Calculated properties

* PbSe2 (lead diselenide) [I4/mcm]: TPSS volume 27.1 Å^3/atom